According to PET-OMat-S (machine-learned potential), ZnCrF6 (R-3) has a softest optical mode frequency at q = 0 (negative if unstable) of 101.8 1/cm. According to optB88-vdW, Hf3ZrCN2 (I4mm) has an electronic DOS in a window of about ±0.2 eV centered on the Fermi energy of 0.498 states/eV per atom. At the PET-MAD-S 1.6 (machine-learned potential) level, InGa2Zn (R-3m) shows an atomic volume of 19.6 Å3/atom. At the r²SCAN level, CsCaSbCl6 (P312) shows an electron band mass of 1.37 m0. According to r²SCAN, CsSnTe2S (P1) has a θD^el of 114.6 K. At the MACE-MPA-0 (machine-learned potential) level, CuHg2InTe4 (Cm) (+3.6% biaxial strain in the (010) plane) (remark: without LO-TO splitting) shows a highest-frequency Γ mode without LO–TO splitting of 145 1/cm. According to rSCAN, LiNbO3-type magnesium titanate (R3c) has an enthalpy of formation of -3.27 eV/atom. Measurements on MgTiO3 (R-3) find a formation enthalpy of -1571.8 kJ/mol (298 K). At the r²SCAN level, SrCaNBr (P63mc) (remark: without LO-TO splitting) shows a highest-frequency Γ mode without LO–TO splitting of 473 1/cm. At the GGA-PBEsol level, potassium hexafluoroantimonate (KSbF6) (R-3) shows a bulk modulus of 13 GPa. According to GGA-PBEsol, HgZn5S6 (P3m1) has an enthalpy of formation of -0.70 eV/atom. At the HSE level, LiYSe2 (I41/amd) (in the LiYS2 lattice) shows a calculated lowest direct bandgap of 2.115 eV. At the MACE-MPA-0 (machine-learned potential) level, MgGa2TiO6 (R3) shows a softest optical mode frequency at q = 0 (negative if unstable) of 137.9 1/cm. At the r²SCAN level, Cu2Ga2Ge (P-3m1) shows an atomic volume of 15.5 Å3/atom. According to GGA-PBEsol, BaPdSiGe2 (I4mm) (under biaxial strain of +3% in the (100) plane, other dimensions fixed) has a softest optical mode frequency at q = 0 (negative if unstable) of 95.81 1/cm. According to r²SCAN+D3(BJ), Zr3TiC (Pm-3m) has a calculated bandgap energy of 0.00 eV. According to HSE06+D3(BJ), CF5NS2 (P-1) (at 2 gigapascals) (remark: without LO-TO splitting) has a highest-frequency Γ mode without LO–TO splitting of 2017 1/cm.